HSE06 ΔSCF on r2SCAN+rVV10 geometries gives an N atom (bonded to 2 C and Si, and to Hf of the surface) of intact adsorbed SiMe2(NMe2)2 on surface-hydroxylated m-HfO2(-111) (2.3 OH_t and 2.3 OH_br per nm²) (surface concentration Γ = 0.76 nm⁻²) (remark: not checked against measurements) a core-level N 1s binding-energy shift (relative to N bonded to 2 C and Si in gaseous SiMe2(NMe2)2) of 0.47 eV.
r2SCAN ΔSCF on r2SCAN+rVV10 geometries predicts that an N atom (bonded to 2 C and Si, and to Ru of the surface; one of 2 alike) of intact adsorbed SiMe2(NMe2)2 on adsorbate-free Ru (0001) facet (surface concentration Γ = 0.99 nm⁻²) (remark: not checked against measurements) has a core-level N 1s binding-energy shift (relative to N bonded to 2 C and Si in gaseous SiMe2(NMe2)2, after adding the adsorbate-free surface's work function) of 1.13 eV, an initial-state part of the N 1s shift (relative to N bonded to 2 C and Si in gaseous SiMe2(NMe2)2, after adding the adsorbate-free surface's work function) of 3.59 eV and a final-state (screening) part of the N 1s shift (relative to N bonded to 2 C and Si in gaseous SiMe2(NMe2)2, after adding the adsorbate-free surface's work function) of -2.46 eV.
r2SCAN ΔSCF on r2SCAN+rVV10 geometries gives an N atom (in C4H15HfN4; bonded to 2 H and N; accepting an H bond from N) of the adsorbed product of the step N-Hf(NMe2)3* + N2H4 → N-Hf(NMe2)2(NHNH2)* + HNMe2 (earlier: Hf(NMe2)4 binds at N-H and loses NMe2 as HNMe2) on Si3N4(0001) (β phase, NH2: 6.0 nm⁻², NH: 6.0 nm⁻²) (surface concentration Γ = 0.67 nm⁻²) (remark: not checked against measurements; the product may have lower forms) a core-level N 1s binding-energy shift (relative to N bonded to 2 H and N in gaseous N2H4) of -2.18 eV, an initial-state part of the N 1s shift (relative to N bonded to 2 H and N in gaseous N2H4) of -0.25 eV and a final-state (screening) part of the N 1s shift (relative to N bonded to 2 H and N in gaseous N2H4) of -1.93 eV.
PBEsol ΔSCF on HSE06 geometries gives an N atom (bonded to 2 Al at 1.90 to 1.92 Å and 2 Ga at 1.96 to 1.97 Å; 6.1 Å into the Al0.25Ga0.75N from the interface at the N face (000-1) of Al0.25Ga0.75N) in a stack of Al2O3/Al0.25Ga0.75N(0001) (remark: atoms' shifts narrowly missed their lab check; one small model of the interface; the glass has partly ordered) a core-level N 1s binding-energy shift (relative to the mean line inside the Al0.25Ga0.75N) of -0.02 eV, an initial-state part of the N 1s shift (relative to the mean line inside the Al0.25Ga0.75N) of -0.14 eV and a final-state (screening) part of the N 1s shift (relative to the mean line inside the Al0.25Ga0.75N) of 0.12 eV.